DFT results

N at the Se position (6-fold site) in Ti3Se4 [P6_3/m, hexagonal] (1-in-16 replacement) was studied in BEEF-vdW (remark: doubtful: it includes the strain energy of another functional's geometry), where its ΔE_sub equals 0.67 eV. Mg at the Cd position in chalcopyrite CdSnAs2 [I-42d, tetragonal] (1-in-8 replacement) was studied in r2SCAN, where its ΔE_sub equals -0.86 eV. Within PET-OMat-S (machine-learned potential), Br at the S position (site 2 of 4) in ZrSn3S6Te2 [Cm, monoclinic] (1-in-12 replacement) is found to have a ΔE_sub of -0.60 eV. Tl substituting for In (9-fold site) in La3NiIn5 [P31m] (1 in 15) was studied in HSE06, where its ΔE_sub equals 0.22 eV. Ge at the Ga position in Sc4Pd2CuGa [R-3m, rhombohedral] (1-in-4 replacement) was studied in PET-MAD-S 1.6 (machine-learned potential), where its ΔE_sub equals -0.25 eV. Within rSCAN, Be at the Cd position in chalcopyrite CdSiAs2 [I-42d, tetragonal] (1-in-8 replacement) (remark: doubtful: it includes the strain energy of another functional's geometry) is found to have a ΔE_sub of 0.30 eV. Ni at the Co position in CsCl-type CoAl (1-in-16 replacement) was studied in PET-OMat-S (machine-learned potential), where its ΔE_sub equals 0.04 eV. Within PBEsol, Ga at the Sn position (site 2 of 2) in MgSn4Se5 [C2/m, monoclinic] (1-in-12 replacement) is found to have a ΔE_sub of 0.38 eV. Pt substituting for Pd in PdAuAgIn [I-4m2] (1 in 8) was studied in r2SCAN, where its ΔE_sub equals 0.23 eV. P substituting for S (site 4 of 6) in ZrSn3S6Se2 [P3m1] (1 in 18) was studied in HSE06+D3(BJ), where its ΔE_sub equals 2.46 eV. Al substituting for Zn (6-fold site) in SrZn2 [P63/mmc] (1 in 24) was studied in MACE-MPA-0 (machine-learned potential), where its ΔE_sub equals -0.16 eV. Within rev-vdW-DF2, Ta at the Hf position (site 1 of 2) in Hf2TiNbSi8 [Pm, monoclinic] (1-in-4 replacement) (remark: doubtful: it includes the strain energy of another functional's geometry) is found to have a ΔE_sub of 1.12 eV. Bi substituting for Se in MgZn5S5Se [P3m1] (1 in 4) was studied in MACE-MPA-0 (machine-learned potential), where its ΔE_sub equals 2.66 eV. Within HSE06, Lu at the Bi position in Bi2O2Te [I4/mmm, tetragonal] (1-in-10 replacement) (remark: doubtful: it includes the strain energy of another functional's geometry) is found to have a ΔE_sub of -5.50 eV. Within rMS-RPBEl, Ge substituting for O (4-fold site) in In2Si2O7 [Fd-3m] (1 in 28) (remark: doubtful: it includes the strain energy of another functional's geometry) is found to have a ΔE_sub of 7.87 eV. Within r2SCAN+D3(BJ), F at the O position in LaTiO3 [R-3c, rhombohedral] (1-in-18 replacement) is found to have a ΔE_sub of 1.33 eV. Within HSE06, K substituting for Sr (site 2 of 2) in Sr2CuSi [R3m] (1 in 26) is found to have a ΔE_sub of 1.03 eV. Within r2SCAN, Sc at the Hf position in HfTiGa2 [P4/mmm, tetragonal] (1-in-8 replacement) is found to have a ΔE_sub of -0.19 eV. Ti at the Sc position in ScTe2 [C2/m, monoclinic] (1-in-10 replacement) was studied in r2SCAN+SOC (remark: doubtful: it includes the strain energy of another functional's geometry), where its ΔE_sub equals 1.33 eV. Within HSE06, Ir at the Co position in CoPt3 [I4/mmm, tetragonal] (1-in-8 replacement) (remark: doubtful) is found to have a ΔE_sub of 0.88 eV. Within SCAN+rVV10, Cl at the Se position in PbSe2 [Pa-3, cubic] (1-in-16 replacement) (remark: doubtful: it includes the strain energy of another functional's geometry) is found to have a ΔE_sub of -0.99 eV. Sn at the vanadium position in TiVMo6 [P4/mmm, tetragonal] (1-in-4 replacement) was studied in r2SCAN, where its ΔE_sub equals 1.41 eV. Au at the Ru position in Ru2FeAl [R-3m, rhombohedral] (1-in-16 replacement) was studied in PET-OMat-S (machine-learned potential), where its ΔE_sub equals 0.40 eV. Cu substituting for Au in In2Au2Sn [P-3m1] (1 in 12) was studied in HSE06 (remark: doubtful: it includes the strain energy of another functional's geometry), where its ΔE_sub equals 0.56 eV. Within r2SCAN, Pb substituting for In (next to 1 As and 3 P) in In2GaP2As [Cm] (1 in 12) is found to have a ΔE_sub of 1.69 eV. Sb at the Te position (next to 1 Nb and 2 W) in NbW2MoTe8 [Pmm2, orthorhombic] (1-in-16 replacement) was studied in r2SCAN+rVV10, where its ΔE_sub equals 1.18 eV. Sb at the Zr position in Pb3Zr2TiO9 [Amm2, orthorhombic] (1-in-4 replacement) was studied in HSE06, where its ΔE_sub equals 8.08 eV. Bi at the Ta position (site 2 of 2) in Ta2WMoN4 [P2/m, monoclinic] (1-in-8 replacement) was studied in PBEsol, where its ΔE_sub equals 7.12 eV. Se substituting for Te in Cd3ZnS3Te [R3m] (1 in 4) was studied in PET-OMAD-S+D3(BJ) (machine-learned potential), where its ΔE_sub equals -0.67 eV. Within HSE06, Ru at the Si position in SiC2N4 [Pn-3m, cubic] (1-in-8 replacement) is found to have a ΔE_sub of 6.35 eV. Within r2SCAN, Pt at the Au position in Zr4AuSnC2 [P-6m2, hexagonal] (1-in-4 replacement) is found to have a ΔE_sub of -0.50 eV. Within r2SCAN, Te at the Sb position in SrMn2Sb2 [P-3m1, trigonal] (1-in-12 replacement) is found to have a ΔE_sub of -0.07 eV.